DFT results

r2SCAN+rVV10 run on orthorhombic Al7In3Sb10 (C222) finished: magnetic moment per atom = 0.0 μ_B/atom